Computed values

Formula  Case  Theory  Shortest Ga–C bond length (central atom to ligand) [Å]  Longest Ga–C distance from the central atom to a ligand [Å]  ∠Cp–Ga–Cp [degrees]
gaseous GaCp3  name: tris(cyclopentadienyl)gallium  ωB97X-D3(BJ)  2.016  3.269  120